Formula	Symmetry	System	experiment	Theory	Remark	Result
trigonal BaLa$_8$CoSi$_6$O$_{26}$	No. 143	-	-	r²SCAN+U	-	volume 14 A^3/atom
orthorhombic CaBi$_2$Nb$_2$O$_9$	No. 36	-	-	r2SCAN	-	formation enthalpy -2.5 eV per atom
trigonal Bi$_4$GeSe$_7$	No. 164	-	-	HSE06	-	calculated band gap 0.9 eV
ilmenite NaBiO$_3$	No. 148	-	density = 6.5 g/cm³ (given as relative density)	r2SCAN	-	density ρ 6.49 g cm⁻³; crystal binding energy relative to isolated atoms 3.65 eV per atom
orthorhombic LaTaN$_3$	No. 74	-	-	r2SCAN	-	formation enthalpy -1.3 eV per atom
orthorhombic MnIrSi	No. 62	-	-	r2SCAN	-	mean energy for a set of vacant lattice sites 2.05 eV
triclinic PbPt$_2$O$_4$	No. 2	-	-	r2SCAN	-	incompressibility 105 GPa
ZnBeGe2N4	I-4	interstitial Cu	-	r2SCAN	with the framework broken	interstitial copper binding energy -5.46 eV
tetragonal Be$_2$SnSiP$_4$	No. 82	-	-	the study of doping limits (r²SCAN, against HSE06's band edges)	-	n-type pinning energy below the CBM -0.001 eV; VBM-referenced Fermi energy at the hole-doping limit -0.05 eV
Ga7AlSb8	F-43m	-	-	r²SCAN+rVV10	-	formation enthalpy -0.2 eV per atom
NbRu15B24	P3m1	-	-	r2SCAN	-	shear elastic modulus 191 GPa; tensile modulus 475 GPa
hexagonal BaZnGe(10-12) surface	No. 194	-	-	r2SCAN	-	r2SCAN-calculated energy of nondissociative adsorption of H$_2$ -0.13 eV
tetragonal ordered Hg$_{0.5}$Cd$_{0.5}$Se	No. 115	Cu interstitial defect (Cu$_{i}$)	-	the study of a defect (r²SCAN+rVV10, against HSE06's band edges)	-	ΔE$_f$ of the defect at midgap under optimal growth conditions for its formation 0.28 eV; formation energy of the interstitial with the Fermi level at midgap, referenced to the pure element 0.28 eV
michenerite (BiPdTe)	-	-	-	r2SCAN	-	net magnetic moment μ 0.0 μB per atom
orthorhombic Nb$_2$CuSi$_2$	No. 71	-	-	r2SCAN	-	lowest E$_f$ (antisite pair) 1.62 eV
orthorhombic Sc$_{11}$Mg$_9$Ni$_4$	No. 65	-	-	r²SCAN+rVV10	the magnetic order is undecided	net magnetic moment μ 0.0 μB per atom
tetragonal Ca$_{16}$Al$_{24}$Cr$_3$O$_{60}$(SeO$_4$)	No. 82	-	-	r2SCAN	-	net magnetic moment μ 0.0 μB per atom
orthorhombic Ba$_3$Sr$_4$O$_7$	No. 71	-	-	an optimally tuned hybrid with spin-orbit coupling	-	calculated band gap 4.6 eV
tetragonal NiAgIn$_4$	No. 125	-	-	r2SCAN	-	formation enthalpy -0.1 eV per atom
trigonal PtTeSe	No. 156	-	-	r²SCAN+D4	-	density ρ 9.75 g cm⁻³; energy above the convex hull of competing phases 16 meV atom⁻¹; density of states at the Fermi level 0.29 per eV per atom
monoclinic TiGeSi(010) surface	No. 15	-	-	r2SCAN	-	work function 4.6 eV
inverse trirutile Mn$_2$TeO$_6$	No. 136	-	-	r²SCAN+U	-	net magnetic moment μ 0.0 μB per atom
tetragonal SrPd$_2$Si$_2$	No. 139	-	-	r2SCAN	-	net magnetic moment μ 0.0 μB per atom
hexagonal close-packed Ti(0001) surface	-	-	Ti (P63/mmc): mean surface energy = 1.7 J/m²	r2SCAN	-	E$_{surf}$ 2.2 J m⁻²